Calculated properties

| crystal | space group | method | result |
|---|---|---|---|
| SrAgSnTe3 | P21/m | r2SCAN+rVV10 | field gradient Vzz (Ag) 2.21 ×10²¹ V/m²; field gradient's asymmetry (Ag) 0.54; field gradient Vzz (Sr) 1.81 ×10²¹ V/m²; field gradient's asymmetry (Sr) 0.08; quadrupole coupling size (Sr) 13.3 MHz; highest NQR line (Sr) 2.22 MHz |
| TlCdPuBr6 | P-31c | r2SCAN+U | field gradient Vzz (Tl) -1.54 ×10²¹ V/m²; field gradient's asymmetry (Tl) 0.48; field gradient Vzz (Cd) -0.32 ×10²¹ V/m²; field gradient's asymmetry (Cd) 0.99; field gradient Vzz (Br) -13.7 ×10²¹ V/m²; field gradient's asymmetry (Br) 0.51 |
| CaVGe3 | P63/mmc | r²SCAN | field gradient Vzz (Ca) 0.44 ×10²¹ V/m²; field gradient's asymmetry (Ca) 0.08; quadrupole coupling size (Ca) 0.434 MHz; highest NQR line (Ca) 0.093 MHz; field gradient Vzz (V) -3.14 ×10²¹ V/m²; field gradient's asymmetry (V) 0.05 |
| RbAgThTe3 | Cmcm | r2SCAN+rVV10 | field gradient Vzz (Th) 8.80 ×10²¹ V/m²; field gradient's asymmetry (Th) 0.23; quadrupole coupling size (Th) 662 MHz; highest NQR line (Th) 197 MHz |
| Hf2ZrPd3 | P4/mmm | r²SCAN | field gradient Vzz (Hf) 4.36 ×10²¹ V/m²; field gradient's asymmetry (Hf) 0.00; quadrupole coupling size (Hf) 356 MHz; highest NQR line (Hf) 76.2 MHz; field gradient Vzz (Zr) -1.63 ×10²¹ V/m²; field gradient's asymmetry (Zr) 0.00 |
| Sr2GeSi2 | C2/m | r²SCAN | field gradient Vzz (Ge) 10.7 ×10²¹ V/m²; field gradient's asymmetry (Ge) 0.85; quadrupole coupling size (Ge) 50.8 MHz; highest NQR line (Ge) 7.95 MHz |
| FeNiP6 | C2/m | r²SCAN | field gradient Vzz (Fe) -2.62 ×10²¹ V/m²; field gradient's asymmetry (Fe) 0.18; field gradient Vzz (Ni) -3.28 ×10²¹ V/m²; field gradient's asymmetry (Ni) 0.27; quadrupole coupling size (Ni) 12.9 MHz; highest NQR line (Ni) 6.51 MHz |
| KCrSnSe4 | Pm | r2SCAN+rVV10 | field gradient Vzz (K) -1.99 ×10²¹ V/m²; field gradient's asymmetry (K) 0.30; quadrupole coupling size (K) 2.91 MHz; highest NQR line (K) 1.48 MHz; field gradient Vzz (Cr) -0.58 ×10²¹ V/m²; field gradient's asymmetry (Cr) 0.72 |
| Sr2Au7In2 | C2/m | r²SCAN | field gradient Vzz (Sr) 6.78 ×10²¹ V/m²; field gradient's asymmetry (Sr) 0.25; quadrupole coupling size (Sr) 50.0 MHz; highest NQR line (Sr) 8.29 MHz; field gradient Vzz (In) 17.8 ×10²¹ V/m²; field gradient's asymmetry (In) 0.15 |
| Sr2SnSb4 | P-4m2 | r2SCAN+rVV10 | field gradient Vzz (Sr) -2.16 ×10²¹ V/m²; field gradient's asymmetry (Sr) 0.22; quadrupole coupling size (Sr) 15.9 MHz; highest NQR line (Sr) 2.64 MHz; field gradient Vzz (Sn) 0.18 ×10²¹ V/m²; field gradient's asymmetry (Sn) 0.00 |
| La2Pd4GaSn | P-3m1 | r²SCAN | field gradient Vzz (La) -6.77 ×10²¹ V/m²; field gradient's asymmetry (La) 0.00; quadrupole coupling size (La) 33.7 MHz; highest NQR line (La) 7.23 MHz; field gradient Vzz (Ga) 10.6 ×10²¹ V/m²; field gradient's asymmetry (Ga) 0.00 |
| C14H8Cl2N4 | P21/c | r2SCAN+rVV10 | field gradient Vzz (Cl) 35.4 ×10²¹ V/m²; field gradient's asymmetry (Cl) 0.13; quadrupole coupling size (Cl) 70.0 MHz; highest NQR line (Cl) 35.1 MHz |
| V5Mo4Ni | P4/mmm | r²SCAN | field gradient Vzz (Ni) -2.22 ×10²¹ V/m²; field gradient's asymmetry (Ni) 0.00; quadrupole coupling size (Ni) 8.71 MHz; highest NQR line (Ni) 4.35 MHz |
| RbTlSnS3 | Cmcm | r2SCAN+rVV10 | field gradient Vzz (Sn) -14.7 ×10²¹ V/m²; field gradient's asymmetry (Sn) 0.66 |
| SrCeVO4 | I4mm | r2SCAN+U | field gradient Vzz (Sr) -4.93 ×10²¹ V/m²; field gradient's asymmetry (Sr) 0.08; quadrupole coupling size (Sr) 36.4 MHz; highest NQR line (Sr) 6.06 MHz; field gradient Vzz (V) -4.08 ×10²¹ V/m²; field gradient's asymmetry (V) 0.05 |
| K2LiScP2 | Ibam | r2SCAN+rVV10 | field gradient Vzz (P) 3.22 ×10²¹ V/m²; field gradient's asymmetry (P) 0.22 |
| Pd3Au2B | Immm | r²SCAN | field gradient Vzz (B) 0.18 ×10²¹ V/m²; field gradient's asymmetry (B) 0.83; quadrupole coupling size (B) 0.177 MHz; highest NQR line (B) 0.098 MHz |
| Ba2W2N5 | C2/m | r²SCAN | field gradient Vzz (Ba) -11.1 ×10²¹ V/m²; field gradient's asymmetry (Ba) 0.72; quadrupole coupling size (Ba) 63.3 MHz; highest NQR line (Ba) 34.3 MHz; field gradient Vzz (W) 30.3 ×10²¹ V/m²; field gradient's asymmetry (W) 0.24 |
| Fe4OF7 | P21 | r2SCAN+U | field gradient Vzz (O) -3.72 ×10²¹ V/m²; field gradient's asymmetry (O) 0.24; quadrupole coupling size (O) 2.30 MHz; highest NQR line (O) 0.682 MHz |
| K5Hf2F13 | C2/m | r²SCAN | field gradient Vzz (Hf) -11.5 ×10²¹ V/m²; field gradient's asymmetry (Hf) 1; quadrupole coupling size (Hf) 940 MHz; highest NQR line (Hf) 180 MHz |
| Sm3NS3 | Pnma | r²SCAN | field gradient Vzz (N) 1.01 ×10²¹ V/m²; field gradient's asymmetry (N) 0.62; quadrupole coupling size (N) 0.501 MHz; highest NQR line (N) 0.454 MHz |
| Y2O2(SeO4) | I41/acd | r²SCAN | field gradient Vzz (Y) 6.60 ×10²¹ V/m²; field gradient's asymmetry (Y) 0.63; field gradient Vzz (Se) -2.71 ×10²¹ V/m²; field gradient's asymmetry (Se) 0.00 |
| NbIBr3Cl | P-1 | r2SCAN+rVV10 | field gradient Vzz (Nb) -9.56 ×10²¹ V/m²; field gradient's asymmetry (Nb) 0.31; quadrupole coupling size (Nb) 73.9 MHz; highest NQR line (Nb) 12.2 MHz; field gradient Vzz (I) 23.3 ×10²¹ V/m²; field gradient's asymmetry (I) 0.83 |
| Eu2Be2GeO7 | P-421m | r²SCAN | field gradient Vzz (Be) -0.42 ×10²¹ V/m²; field gradient's asymmetry (Be) 0.60; quadrupole coupling size (Be) 0.535 MHz; highest NQR line (Be) 0.283 MHz; field gradient Vzz (Ge) 1.04 ×10²¹ V/m²; field gradient's asymmetry (Ge) 0.25 |
| Ba2RhCuGa6 | R-3m | r²SCAN | field gradient Vzz (Cu) 1.59 ×10²¹ V/m²; field gradient's asymmetry (Cu) 0.00; quadrupole coupling size (Cu) 8.44 MHz; highest NQR line (Cu) 4.22 MHz; field gradient Vzz (Ga) -8.42 ×10²¹ V/m²; field gradient's asymmetry (Ga) 0.35 |
| MgVPd2 | P4/mmm | r²SCAN | field gradient Vzz (Mg) -0.28 ×10²¹ V/m²; field gradient's asymmetry (Mg) 0.69; quadrupole coupling size (Mg) 1.37 MHz; highest NQR line (Mg) 0.382 MHz; field gradient Vzz (V) 3.31 ×10²¹ V/m²; field gradient's asymmetry (V) 0.32 |
| GdMnB4 | Pbam | r²SCAN | field gradient Vzz (Gd) -3.95 ×10²¹ V/m²; field gradient's asymmetry (Gd) 0.51; quadrupole coupling size (Gd) 121 MHz; highest NQR line (Gd) 63.3 MHz; field gradient Vzz (Mn) 5.67 ×10²¹ V/m²; field gradient's asymmetry (Mn) 0.73 |
| SrMgIn | P4/nmm | r²SCAN | field gradient Vzz (Sr) 1.63 ×10²¹ V/m²; field gradient's asymmetry (Sr) 0.00; quadrupole coupling size (Sr) 12.0 MHz; highest NQR line (Sr) 2.00 MHz; field gradient Vzz (Mg) 0.06 ×10²¹ V/m²; field gradient's asymmetry (Mg) 0.00 |
| Sc3MgPd2 | P4/mmm | r²SCAN | field gradient Vzz (Mg) 0.64 ×10²¹ V/m²; field gradient's asymmetry (Mg) 0.00; quadrupole coupling size (Mg) 3.10 MHz; highest NQR line (Mg) 0.930 MHz; field gradient Vzz (Pd) -1.88 ×10²¹ V/m²; field gradient's asymmetry (Pd) 0.00 |
| Mg2Pt5Ge | Pbam | r²SCAN | field gradient Vzz (Mg) 0.62 ×10²¹ V/m²; field gradient's asymmetry (Mg) 0.74; quadrupole coupling size (Mg) 3.00 MHz; highest NQR line (Mg) 0.829 MHz; field gradient Vzz (Ge) 7.04 ×10²¹ V/m²; field gradient's asymmetry (Ge) 0.08 |
| CaPtSb | Pnma | r²SCAN | field gradient Vzz (Ca) 0.32 ×10²¹ V/m²; field gradient's asymmetry (Ca) 0.29; quadrupole coupling size (Ca) 0.317 MHz; highest NQR line (Ca) 0.067 MHz; field gradient Vzz (Sb) 10.5 ×10²¹ V/m²; field gradient's asymmetry (Sb) 0.11 |
| Ba2CaPd2 | Immm | r²SCAN | field gradient Vzz (Ba) -2.68 ×10²¹ V/m²; field gradient's asymmetry (Ba) 0.78; quadrupole coupling size (Ba) 15.3 MHz; highest NQR line (Ba) 8.39 MHz; field gradient Vzz (Ca) 5.11 ×10²¹ V/m²; field gradient's asymmetry (Ca) 0.22 |